DFT results

## ordered W0.75Mo0.25O3 (P4mm), at 8 GPa
DFT (PBEsol) results
remark: doubtful
me*: 0.22 m₀

## Hf5Ga3 (P63/mcm), -2.4% biaxial strain in the (0001) plane
DFT (PBEsol) results
DOS near EF (about ±0.4 eV): 0.659 states/eV per atom
total energy per atom referenced to zero strain: 21.31 meV/atom
average in-plane stress (tensile positive): -7.857 GPa